Computed values

Task: estimate the r2SCAN result for an O atom (bonded to 2 In and 1 Ga; 2.77 Å from the defect) at an O vacancy (charge +2; the missing O was bonded to 1 In and 2 Ga; nearest metals In at 2.1 Å, Ga at 2.6 Å, Ga at 2.6 Å, In at 3.3 Å and Zn at 3.4 Å) in low-density a-InGaZnO4 (ρ = 5.53 g/cm³) (remark: not checked against measurements; a learned potential made the glass; without the cell's charged background, about 0.2 eV higher per unit of positive charge; with the core hole its sign may differ).
Answer: initial-state O 1s binding-energy shift (relative to its element's mean in the defect-free film) 0.54 eV and initial-state O 1s binding-energy shift (relative to the same atom without the defect) 0.15 eV